DFT results

ordered Si0.5Ge0.5 (space group P3m1) was studied in PBEsol, where its Hill shear modulus equals 55.50 GPa, its Young's modulus (Voigt–Reuss–Hill average) equals 135.8 GPa, its elastic stiffness coefficient c11 equals 163.4 GPa, its elastic stiffness coefficient c12 equals 48.28 GPa and its elastic stiffness coefficient c13 equals 33.34 GPa.
Ga4Te2SeS (space group P3m1) ((0001) biaxial strain, ε = +2.4%) was studied in PBE+D3(BJ), where its E(ε) − E(0) equals 8.166 meV per atom and its ⟨σ∥⟩ (tension positive) equals 2.005 GPa.
Ta3NbO10 (space group Pm) was studied in HSE06, where its calculated direct band gap equals 4.361 eV.
Bi2SbS3 (space group P-3m1) was studied in LDA, where its volume equals 23 Å³ per atom.
RuNiSi4 (space group R-3m) (at 6 GPa) was studied in PBEsol, where its mean density of states in a window of roughly ±0.2 eV centred on EF equals 0.335 states/eV per atom.
ordered Sc0.5In0.5N (space group P4/mmm) was studied in PET-MAD-S 1.6 (machine-learned potential), where its min. optical phonon freq. at Γ (imag. as negative) equals 169.8 1/cm.
YAlIn2N4 (space group Pmm2) was studied in r²SCAN (remark: doubtful), where its hole effective mass (harmonic mean over directions) equals 0.531 mₑ.
Ag3Cu3Sn2 (space group Pmm2) (under 2.5 GPa pressure) was studied in PBEsol, where its mean density of states in a window of roughly ±0.2 eV centred on EF equals 0.267 states/eV per atom.
Within PET-MAD-S 1.6+D3(BJ) (machine-learned potential), tetragonal PdO (space group P4_2/mmc) (remark: without LO-TO splitting) is found to have a highest Γ-point phonon frequency of 651 1/cm. Experimentally, PdO (P42/mmc) has a highest zone-centre phonon of 651 cm⁻¹ (B1g, highest of Raman-active modes only, Raman scattering).
AuLiBrI (space group P3m1) was studied in PBE+D3(BJ), where its heat of formation equals -0.8 eV/atom.
Within PBEsol, Cd2Zn8S8TeSe (space group Pm) is found to have a volume of 21 Å³ per atom.
Within PBE, TiCrN2 (space group P4/mmm) (at the lattice parameters of TiMoN2) is found to have a mean NN distance of 2.141 Å and an average Cr-site bond length (6 nearest neighbors) of 2.145 Å.
Within GLLB-SC, ordered Sc0.5Al0.5N (space group P-6m2) (shear strain of +1.5% between the [1-100] and [0001] directions) is found to have a calculated band gap of 3.7 eV.
Within PBE+D3(BJ), AgAsO2 (space group P4mm) (remark: doubtful) is found to have a mean density of states in a window of roughly ±0.2 eV centred on EF of 0.107 states/eV per atom.
A two-dimensional crystal of GaTe was studied in r²SCAN, where its mean 2D Young's modulus equals 64.46 N/m.
TiSi2O6 (space group C2) (-1% biaxial strain in the (100) plane) was studied in PBE, where its volume equals 14 Å³ per atom.
LiC (space group Immm) (+2% biaxial strain in the (010) plane) was studied in GW (G0W0 from PBE), where its calculated direct band gap equals 5.574 eV.
Within PW91, ZnTlAlO4 (space group R3m) is found to have a volume of 12 Å³ per atom.
Within revPBE, NbWV2O8 (space group P2/m) (uniaxially strained by +2% along [100]) is found to have a mean density of states in a window of roughly ±0.4 eV centred on EF of 0.476 states/eV per atom, a spin polarisation near the Fermi level of 73.42 % and a maximum site-projected spin moment of 1.667 Bohr magnetons.
Within MACE-MPA-0+D3(BJ) (machine-learned potential), skutterudite IrSb3 (uniaxially strained by -0.8% along [111]) is found to have an E(ε) − E(0) of 0.752 meV per atom and a stress along the uniaxial loading direction (positive for tension) of -1.200 GPa.
PdTe2 (space group P63/mmc) was studied in vdW-DF-cx, where its mean density of states in a window of roughly ±0.2 eV centred on EF equals 0.492 states/eV per atom.
Within PBE, ordered Hf0.5Zr0.5N (space group Pmmn) is found to have a volume of 12 Å³ per atom.
Ga4Al4As7Sb (space group Pm) (uniaxially strained by -3% along [001]) was studied in GFN1-xTB (tight binding), where its volume equals 23 Å³ per atom.
Hf3Zr4Pb (space group Pmm2) was studied in PBE, where its mean density of states in a window of roughly ±0.2 eV centred on EF equals 0.969 states/eV per atom.
Pd2TeSe3 (space group P21) (+1% uniaxial strain along [001]) was studied in PBEsol, where its a-axis length equals 6.235 Å, its lattice parameter b equals 6.227 Å, its length of lattice vector c equals 6.328 Å, its mass per unit volume equals 7.805 g cm⁻³, its mean NN distance equals 2.562 Å and its shortest Se nearest-neighbour distance equals 2.538 Å.
Within PBE, Li8MgCo4Hg3 (space group P-42m) is found to have an a-axis length of 5.816 Å and a length of lattice vector c of 7.178 Å.
Within vdW-DF-C09, SrB6 (space group Pm-3m) (uniaxially strained by -2.4% along [110]) is found to have a min. optical phonon freq. at Γ (imag. as negative) of 151.6 1/cm.
KMnO2 (space group I-42d) was studied in PET-OMat-S (machine-learned potential), where its bulk modulus B0 equals 46 GPa.
blue gold (AuIn2) was studied in r²SCAN, where its elastic stiffness coefficient c44 equals 25.15 GPa, its VRH Poisson's ratio equals 0.355, its polycrystalline longitudinal elastic wave velocity vl equals 3.138 km/s, its aggregate shear-wave velocity VS equals 1.488 km/s and its θD from the mean sound velocity equals 173.6 K. In the lab, it shows a Debye temperature of 187 K (CaF2 type, calorimetric, from 1.4-4.2 K heat capacity, low-temperature calorimetry).
A two-dimensional crystal of TiZrNTe2 (both in-plane lattice constants changed by +1.5%) was studied in r²SCAN, where its calculated band gap equals 0.0 eV.
BaSrTi2O6 (space group P4mm) was studied in WC, where its CBM effective mass equals 0.57 mₑ.
Within EAM (force field), Co3Au3Al2 (space group Fmmm) is found to have a bulk modulus B0 of 137 GPa.